Computed values

r²SCAN+rVV10 gives an unsupported 5-cation-layer (111) slab cleaved from ferroelectric o-Hf0.5Zr0.5O2 (Pca21) (polar axis along c, alternating Hf/Zr layers, 4 extra O per 45 Å² on each face, bound as peroxide) (remark: not checked against measurements) a cation sublattice layer spacing L2–L3 (L1 at the positive face of the polarization P) of 2.968 Å, a cation sublattice layer spacing L3–L4 (L1 at the positive face of the polarization P) of 2.987 Å and a cation sublattice layer spacing L4–L5 (L1 at the positive face of the polarization P) of 3.101 Å.